Computed values

Ca2MgP2O8 (R-3m) | DFT (PBEsol) | ε_s: 31.2
ordered GaP0.4As0.6 (No. 44) | DFT (PBEsol) (remark: doubtful) | ε_s: 14.5